Computed values

1. Sn2SbSe4 [Fdd2]: r²SCAN+rVV10 mean atomic volume 28.1 Å^3/atom